At the PET-MAD-S 1.6 (machine-learned potential) level, Sc2NF2Br (P-6m2) shows a Hill shear modulus of 48.42 GPa, an E_VRH of 126.0 GPa, a C11 of 228.0 GPa, a C12 of 107.6 GPa, a C13 of 37.80 GPa and a C33 of 164.3 GPa.
According to MACE-MPA-0 (machine-learned potential), LaTiPb (P6_3/mmc) has a Hill shear modulus of 28.95 GPa, an E_VRH of 73.32 GPa, a C11 of 119.5 GPa, a C12 of 62.42 GPa, a C13 of 31.33 GPa and a C33 of 48.73 GPa.
At the SevenNet-0 (machine-learned potential) level, FeNiTi2O6 (R3) shows a Hill shear modulus of 27.29 GPa, an E_VRH of 76.55 GPa, a C11 of 214.3 GPa, a C12 of 122.8 GPa, a C13 of 87.43 GPa and a C33 of 172.5 GPa.
According to MACE-MPA-0 (machine-learned potential), MnCo2Ni3 (C2/m) has a Hill shear modulus of 100.1 GPa and an E_VRH of 252.9 GPa.
According to PET-OMat-S (machine-learned potential), In2Ag3Sn2 (C2/m) has a Hill shear modulus of 15.66 GPa, an E_VRH of 42.33 GPa, a ν (Hill average) of 0.351, an isotropic aggregate V_P of 2.901 km s⁻¹, a transverse elastic wave velocity in the polycrystal of 1.389 km s⁻¹ and a θ_D from the mean sound velocity of 163.3 K.
According to PET-OMat-S (machine-learned potential), Co3Ni5Ge2Si2 (P3m1) has a Hill shear modulus of 51.09 GPa, an E_VRH of 141.1 GPa, a C11 of 312.2 GPa, a C12 of 213.9 GPa, a C13 of 103.5 GPa and a C33 of 317.6 GPa.
According to PET-OMat-S (machine-learned potential), TiWMoC2 (R3m) has a Hill shear modulus of 117.5 GPa, an E_VRH of 301.5 GPa, a C11 of 400.2 GPa, a C12 of 101.8 GPa, a C13 of 176.5 GPa and a C33 of 384.8 GPa.
According to SevenNet-l3i5 (machine-learned potential), Cs2CuPBr6 (P4/mmm) has a Hill shear modulus of 13.96 GPa, an E_VRH of 34.82 GPa, a C11 of 55.11 GPa, a C12 of 15.99 GPa, a C13 of 11.80 GPa and a C33 of 28.64 GPa.
According to SevenNet-l3i5 (machine-learned potential), Nb4BPS2 (P-3m1) has a Hill shear modulus of 62.75 GPa, an E_VRH of 164.5 GPa, a C11 of 202.2 GPa, a C12 of 91.84 GPa, a C13 of 124.2 GPa and a C33 of 232.6 GPa.
According to EAM (force field), CoPtNi2 (Pmmm) has a Hill shear modulus of 61.42 GPa, an E_VRH of 166.9 GPa, a ν (Hill average) of 0.358, an isotropic aggregate V_P of 4.579 km s⁻¹, a transverse elastic wave velocity in the polycrystal of 2.152 km s⁻¹ and a θ_D from the mean sound velocity of 318.3 K.
At the MACE-MPA-0 (machine-learned potential) level, ordered Ga0.5Al0.5As (P3m1) shows a Hill shear modulus of 32.90 GPa, an E_VRH of 86.15 GPa, a C11 of 123.2 GPa, a C12 of 58.94 GPa, a C13 of 40.99 GPa and a C33 of 149.0 GPa.
At the MACE-MPA-0 (machine-learned potential) level, CuZnO2 (P3m1) shows a Hill shear modulus of 25.03 GPa, an E_VRH of 70.49 GPa, a C11 of 170.9 GPa, a C12 of 123.9 GPa, a C13 of 97.74 GPa and a C33 of 172.4 GPa.